Calculated properties

- alpha-Ga2O3 in R-3c, gallium-site molybdenum (Mo_{Ga}), q = +3, defect density 1×10²⁰ cm⁻³, without phonon-carrier scattering: r2SCAN + T-matrix and Boltzmann transport (remark: this method missed its lab check on dopants that give free carriers; the change in the bonds probably reaches beyond the atoms calculated) average inverse relaxation time for phonon-defect scattering at 1.5 THz (mass term only) 0.038 ns⁻¹, average inverse relaxation time for phonon-defect scattering at 2 THz (mass term only) 0.14 ns⁻¹, average inverse relaxation time for phonon-defect scattering at 3 THz (mass term only) 1.4 ns⁻¹, average inverse relaxation time for phonon-defect scattering at 4 THz (mass term only) 9.5 ns⁻¹, average inverse relaxation time for phonon-defect scattering at 6 THz (mass term only) 9.3 ns⁻¹, average inverse relaxation time for phonon-defect scattering at 8 THz (mass term only) 11 ns⁻¹
- diamond cubic Si, indium on a lattice site (In_{Si}), q = -1, defect density 1×10²⁰ cm⁻³, without phonon-carrier scattering: PBEsol (partly with r2SCAN force constants) + T-matrix and Boltzmann transport (remark: the same calculation in r2SCAN missed its lab check on dopants that give free carriers) average inverse relaxation time for phonon-defect scattering at 1 THz (mass term only) 0.38 ns⁻¹, average inverse relaxation time for phonon-defect scattering at 1.5 THz (mass term only) 2.8 ns⁻¹, average inverse relaxation time for phonon-defect scattering at 2 THz (mass term only) 18 ns⁻¹, average inverse relaxation time for phonon-defect scattering at 3 THz (mass term only) 160 ns⁻¹, average inverse relaxation time for phonon-defect scattering at 4 THz (mass term only) 53 ns⁻¹, average inverse relaxation time for phonon-defect scattering at 6 THz (mass term only) 49 ns⁻¹
- 4H-SiC in P63mc, Au on C's site, 4H polytype, hexagonal (h) C site, charge +3, no free-carrier scattering, 1e20 defects/cm³: PBEsol (partly with r2SCAN force constants) + T-matrix and Boltzmann transport (remark: the same calculation in r2SCAN missed its lab check on dopants that give free carriers; from a small supercell, whose images affect the defect strongly) average inverse relaxation time for phonon-defect scattering at 2 THz (mass term only) 6.3 ns⁻¹, average inverse relaxation time for phonon-defect scattering at 3 THz (mass term only) 100 ns⁻¹, average inverse relaxation time for phonon-defect scattering at 4 THz (mass term only) 820 ns⁻¹, average inverse relaxation time for phonon-defect scattering at 6 THz (mass term only) 100 ns⁻¹, average inverse relaxation time for phonon-defect scattering at 8 THz (mass term only) 60 ns⁻¹, average inverse relaxation time for phonon-defect scattering at 12 THz (mass term only) 89 ns⁻¹
- wurtzite ZnO in P63mc, Al on Zn's site, charge +1, no free-carrier scattering, 1e20 defects/cm³: HSE06 (partly with r2SCAN force constants) + T-matrix and Boltzmann transport (remark: the same calculation in r2SCAN missed its lab check on dopants that give free carriers) average inverse relaxation time for phonon-defect scattering at 1.5 THz (mass term only) 0.25 ns⁻¹, average inverse relaxation time for phonon-defect scattering at 2 THz (mass term only) 0.77 ns⁻¹, average inverse relaxation time for phonon-defect scattering at 3 THz (mass term only) 5.9 ns⁻¹, average inverse relaxation time for phonon-defect scattering at 4 THz (mass term only) 20 ns⁻¹